First-principles data

Q: What does optB88-vdW//r²SCAN+rVV10 give for Mo(CO)6 adsorbed on a full inhibitor layer of 1-hexyne (bound by BuCCH → C6H9* + ½ H2; 5.4 per nm²) on W (110), bare (slab cell with a surface area of 1.48 nm²) (remark: not checked against measurements)?
A: The molecular adsorption energy, E(surface + molecule) − E(surface) − E(molecule) is -0.59 eV.